First-principles data

crystal	symmetry	case	method	remark	surface formation energy [J/m^2]
Ni₂Ir	Immm, orthorhombic	(011) surface	r²SCAN+rVV10	-	2.82
NbAu₃	Pmmn, orthorhombic	(101) surface	r2SCAN	-	1.28
Zr₆Rh₇Al₁₆	Fm3̄m, cubic	(111) surface	r2SCAN	-	1.88
YSc₂Mg₂	Cmcm, orthorhombic	(041) surface	r2SCAN	-	1.06
Fe5Ni7	P4/mmm	(001) surface	r2SCAN	-	2.53
Lu16O15Se8S	Cm	(13-1) surface	r2SCAN	-	0.78
TlCu₂Te₃	Cc, monoclinic	(111̄) surface	r²SCAN+rVV10	-	0.48
Li₂In₂SiS₆	Cc, monoclinic	(111) surface	r²SCAN+rVV10	-	0.54
Sc3Sb2S	P-3m1	(10-13) surface	r2SCAN	-	0.67
TaRhSi	Pnma, orthorhombic	(112) surface	r²SCAN+rVV10	-	2.80
TiTaC	P3m1, trigonal	(101̄1) surface	r2SCAN	-	2.27
Li₂AuSn	F4̄3m, cubic	(110) surface	r2SCAN	-	0.75
SnGe2Si	I-42d	(114) surface	PBEsol	may be polar	0.96
NdZnGa	P6₃mc, hexagonal	(101̄2) surface	r2SCAN	-	1.13
Hf₂CuGa₃	Cm, monoclinic	(310) surface	r2SCAN	-	1.66
Cu₂NiO₃	Pmmn, orthorhombic	(100) surface	r2SCAN	-	1.16
CsI3	Pnma	(102) surface	r²SCAN+rVV10	-	0.20
AgZn₂InS₄	I4̄2m, tetragonal	(102) surface	LDA	-	0.58
HfCuGe	I4/mmm, tetragonal	(112) surface	PBEsol	-	1.70
YPt2Sn	P63/mmc	(10-12) surface	r2SCAN	-	1.29
K₅Bi₄	C2/m, monoclinic	(201̄) surface	r²SCAN+rVV10	perhaps lowered by a distortion	0.26
Ir₈As₂₃Se	Pm, monoclinic	(001) surface	r2SCAN	-	1.09
Mg₁₅CdTe₈S₈	C2, monoclinic	(101̄) surface	r2SCAN	-	0.66
Ga₃AsTeSe₂	Cm, monoclinic	(101̄) surface	r²SCAN+rVV10	-	0.60
PdCd8In15Ge8As32	I-4	(101) surface	r²SCAN+rVV10	-	0.82
CsSbTeO6	P312	(0001) surface	r2SCAN	may be polar	0.95
Ni₄Al₃Si	Im3̄m, cubic	(110) surface, no spin	r2SCAN	-	1.54
Cs₂Mg₃SnP₄	Cm, monoclinic	(311̄) surface	r²SCAN+rVV10	-	0.50
SnGeS₂	Pmc2₁, orthorhombic	(010) surface	r²SCAN+rVV10	-	0.38
ZrFe₂Si₂	I4/mmm, tetragonal	(103) surface, no spin	r2SCAN	-	2.13
Cr₄Re	I4/m, tetragonal	(210) surface	r2SCAN	-	2.81
ScTi3N4	Cmmm	(010) surface	r2SCAN	-	1.45